First-principles data

Formula	System	Functional	Remark	Infrared intensity (per cell, field normal to the surface) [km/mol]
OH-terminated α-cristobalite SiO2(101) with 4.9 single Si-OH groups per nm²	band of the Si-O stretch of OH bonded to Si (mixed with the bend of OH bonded to Si; motion of the slab's own bonds; 6 modes per cell) at the reacting site before the step La-O-H* + HfCl4 → La-O-HfCl3* + HCl (earlier: LaCp3 binds at O-H and loses Cp as CpH, then H2O replaces the grafted group's Cp with OH, releasing CpH (twice)), lateral cell size 1.6 nm²	rev-vdW-DF2	not checked against measurements; other bonds also changed, which the equation doesn't show	420